According to PW6B95-D3(BJ)//ωB97X-D3(BJ), an intermediate of the gas-phase ligand exchange MoOCl4 + BH3 → MoH(O)Cl3 + BH2Cl (singlet, with both the old and the new bonds) (remark: not checked against measurements) has a ΔH(298 K) relative to separated reactants of -75.9 kJ/mol.

According to PBE0-D3(BJ)//ωB97X-D3(BJ), the product complex (PC) for the silylation IrCl3(g) + Si2H6(g) → Ir(SiH3)Cl2(g) + SiH3Cl(g) (S = 1) (remark: not checked against measurements; strong spin-orbit coupling is left out) has a ΔH(298 K) relative to separated reactants of -195.4 kJ/mol.

At the PW6B95-D3(BJ)//ωB97X-D3(BJ) level, the pre-addition complex of MoOF4 with N2H4 en route to Mo(NH2NH)(OH)F4 in the gas phase (total electron spin 0) (remark: not checked against measurements) shows a ΔH(298 K) relative to separated reactants of -64.4 kJ/mol.

According to PW6B95-D3(BJ)//ωB97X-D3(BJ), the reactant complex of the gas-phase ligand exchange RhCp(CO)2 + Al(CH3)3 → Rh(CH3)(CO)2 + Al(CH3)2Cp (total electron spin 0) (remark: not checked against measurements) has a ΔH(298 K) relative to separated reactants of -54.0 kJ/mol.